Computed values

| crystal | method | remark | C-H bond length in the transition state (breaking bond) [Å] | H-O bond length in the transition state (forming bond) [Å] | abs(ν<sub>imag</sub>) at the TS, rigid slab [cm-1] | net QTAIM charge on the adsorbate in the transition state [e] | ZPE(TS) − ZPE(reactant state) [eV] |
|---|---|---|---|---|---|---|---|
| elementary step CH<sub>3</sub>C(C)CHC(C)CH<sub>3</sub>* + O* → CH<sub>3</sub>C(C)CHC(C)CH<sub>2</sub>* + OH* on Ru(0001) | rev-vdW-DF2 | the barrier may be too low, as DFT didn't follow the whole path | 1.54 | 1.12 | 778 | -1.48 | -0.13 |